First-principles data

Q: What does r2SCAN give for Y2FeAl2Ga4 (I4/mmm)?
A: The local orbital moment on the most magnetic species is 0.061 Bohr magnetons, the energy relative to the composition-weighted average of Y2FeGa6 and Y2FeAl6 in their Fm-3m forms is -0.198 meV atom⁻¹ and the Voigt-Reuss-Hill Poisson ratio ν_VRH is 0.351.

Q: What does r2SCAN give for tetragonal ScRh2Sn intermetallic (P4/mmm, #123)?
A: The unit cell dimension a is 4.322 Å, the unit-cell edge length c is 3.531 Å, the mass density is 9.303 g cm⁻³, the average nearest-neighbor distance ⟨dNN⟩ is 2.790 Å and the Rh–neighbour distance averaged over the 8 closest atoms is 2.790 Å.

Task: estimate the HSE06 result for B at the P position (B_P) in hexagonal cerium palladium phosphide (CePdP) (P63/mmc, #194) (1 of 8 replaced).
Answer: density of states within about 0.4 eV of the Fermi energy 0.180 states/eV per atom, spin polarisation near the Fermi level 9.24 %, net μ_spin per cell 7.033 Bohr magnetons and maximum local spin moment 0.970 Bohr magnetons

Task: estimate the mBEEF result for rhombohedral ordered Hf0.25Ti1.75CN (R3m, #160).
Answer: density of states within about 0.4 eV of the Fermi energy 0.283 states/eV per atom